Simulation summary

YAl3N4 (Cm), Sb on Y's site, an ordered alloy by DD-RSH-CAM → nearest-neighbor Sb-N distance (charge state +2) 1.95 Å, magnitude of the Sb displacement from its lattice site for defect charge +2 0.03 Å, nearest-neighbor Sb-N distance (charge state +1) 2.00 Å, magnitude of the Sb displacement from its lattice site for defect charge +1 0.23 Å, nearest-neighbor Sb-N distance (charge state 0) 2.07 Å, magnitude of the Sb displacement from its lattice site for defect charge 0 0.39 Å
N_O in a-InGaZnO₄ (cooling rate 270 K/ps), O site, original bond lengths Ga–O 1.87 Å, Zn–O 2.03 and 2.05 Å, In–O 2.26 Å by HSE06 (remark: a learned potential made the glass; not checked against measurements, and a related check on crystals missed; a single hole may be bound too weakly; one site in one model) → (1+/0) defect level below the bottom of the conduction band 0.58 eV, (0/1-) defect level below the bottom of the conduction band 1.62 eV, (1+/0) defect level above the top of the valence band 1.94 eV, (0/1-) defect level above the top of the valence band 0.90 eV
gaseous trimethylantimony (SbMe3), C atom (bonded to 3 H and Sb; one of 3 alike), in the isolated-molecule limit by PBEsol ΔSCF on r²SCAN+rVV10 geometries (remark: its lab check passed, but lacked some of these elements) → C 1s core ionization energy (vacuum-level reference, calibrated using one measured peak) 289.86 eV, C 1s core-level shift with respect to C bound to 4 H atoms in gaseous CH₄ -0.98 eV
wurtzite AlN co-doped with Mg (25% of cation sites) and Ta (12.5% of cation sites), (0001) thin film under -2% biaxial strain, one quasirandom Al₃₀Mg₁₂Ta₆N₄₈ supercell by r²SCAN+rVV10 → cell volume normalized per cation site 22.13 Å³, lattice constant ratio (c/a) 1.630, average internal parameter u 0.3788, σ_in-plane, mean (+ tensile, − compressive) -7.2 GPa
splitting of a free GeF₂Cl molecule into neutral GeFCl and F fragments by PBE0-D3(BJ)//ωB97X-D3(BJ) (remark: not checked against measurements) → BDE at 0 K 3.02 eV
amorphous In-Ga-Zn oxide (In:Ga:Zn = 4:2:3), O atom (bonded to 1 Ga and 2 Zn; 3.41 Å from the defect) at an O vacancy holding two H (charge +2; as one H on metal and a hydroxyl; the missing O was bonded to 3 In; nearest metals In at 2.1 Å, In at 2.5 Å, Zn at 2.8 Å, In at 2.9 Å and Zn at 3.4 Å) by LAK on r²SCAN geometries (remark: such values missed their lab check; a learned potential made the glass) → ¹⁷O quadrupolar coupling constant C_Q 4.09 MHz
amorphous In-Ga-Zn-O (In:Ga:Zn = 1:2:1), O atom (bonded to 3 In and 1 Ga at 1.85 to 2.53 Å), defect-free, melt-quenched sample 2 by r²SCAN with semicore states (remark: such values missed their lab check; a learned potential made the glass; the sign means little, as η is near 1) → ¹⁷O quadrupolar coupling constant C_Q 3.86 MHz
interstitial H in amorphous In-Zn oxide (In:Zn = 1:2), 156-atom sample no. 7, Fermi level at the conduction band minimum, against ½H2 by HSE06 (relaxed in HSE06) (remark: a learned potential made the glass; not checked against measurements; corrected for the glass's own relaxation) → lowest defect formation energy over all sites, charge state +1 -1.22 eV
hcp Ru (P63/mmc), Cd on Ru's site by PBEsol (remark: this method missed its lab check) → ΔE_f at a hydrostatic volume change ΔV/V_0 = -1.5% 149 meV, ΔE_f at a hydrostatic volume change ΔV/V_0 = +1.5% -150 meV, ΔE_f at -2% biaxial strain in the (001) plane 209 meV, ΔE_f at +2% biaxial strain in the (001) plane -219 meV, ΔE^f (σ ∥ [100], ε = -1%) 35 meV, ΔE^f (σ ∥ [100], ε = +1%) -42 meV
zinc blende Si₀.₅Ge₀.₅, Si-site vacancy (V_{Si}), an ordered alloy, charge -3, spin 1/2, about C2v symmetry, nucleus: Si with 4 Ge at 2.40 Å, 6.23 Å from the atom with the most spin, mean of 4 alike by PBEsol on HSE06 geometries (remark: the isotropic part lacks core polarization) → ²⁹Si a_iso -7.03 MHz, silicon-29 dipolar hyperfine coupling constant (A∥ − A_iso)/2 -0.82 MHz
SiCl₄ adsorbate on a Ni/Si-terminated NiSi(010) slab (bulk axes b < a < c) by detailed balance with unit sticking on r²SCAN+rVV10//rev-vdW-DF2 (remark: the same calculation in rev-vdW-DF2 missed its lab check on binding energies) → log10 of the thermal desorption rate constant k_des in s⁻¹ at 200 °C 11.4, log10 of the thermal desorption rate constant k_des in s⁻¹ at 300 °C 12.0, log10 of the thermal desorption rate constant k_des in s⁻¹ at 400 °C 12.5
product complex (PC) for the ligand exchange MoOF₄(g) + SiH(CH₃)₃(g) → MoH(O)F₃(g) + SiF(CH₃)₃(g), in the singlet electronic state by ωB97X-D3(BJ) → r(Si–F) for the bond made in the reaction 1.66 Å, Mayer bond order of the Si–F bond formed in the reaction 0.85
Si₂H₆ adsorbed on a bare TiSi₂ (C54) (001) slab, 0.64 intact molecules per nm² by RPBE (remark: may include a relaxation of the slab itself; partly dissociated, with a bond stretched by over 18%; the thin slab distorts; the surface is metastable, as it has a lower form; at best metastable, as a reacted form is lower in r2SCAN+rVV10) → closest bonding distance of adsorbate Si to surface Ti 2.62 Å
S_Mo in Mo(110) (site depth 4.4 Å) by BEEF-vdW on rescaled rev-vdW-DF2 geometries (remark: the same calculation in rev-vdW-DF2 missed its lab check on pure metals) → energy to replace one molybdenum atom with sulfur, using gaseous H₂S minus H₂ as the source and solid molybdenum as the sink 1.30 eV
OH-terminated α-cristobalite SiO₂(101) bearing 4.9 single Si–OH groups per square nanometer, C atom (in C7H13HfN2; bonded to H, 2 C and Hf; one of 5 alike) of the adsorbed product of the step O-Hf(C5H5)(NMe2)2* + NH3 → O-Hf(C5H5)(NH2)(NMe2)* + HNMe2 (earlier: HfCp(NMe2)3 binds at O-H and loses NMe2 as HNMe2), adsorbate coverage of 0.61 per nm² by r²SCAN on r²SCAN+rVV10 geometries (remark: the product may have lower forms) → Bader charge on C in the ground state -0.19 e, C Bader charge (core-hole state, incl. hole charge) -1.28 e, extra electrons in the adsorbate's Bader volumes with the core hole relative to the ground state (overestimate of charge transfer) 0.10, CLS_max − CLS_min for C 1s over like atoms (initial state) 0.12 eV
AlN (P63mc), Ge on Al's site at the I2 stacking fault on (0001), charge +1 by r²SCAN → Bader charge of Ge at the site nearest the fault plane 2.04 e, d_min(Ge–X) at the site nearest the fault plane, X = any neighboring atom 1.878 Å, Bader charge of Ge far from the fault 2.08 e, nearest-neighbor distance of Ge far from the fault 1.874 Å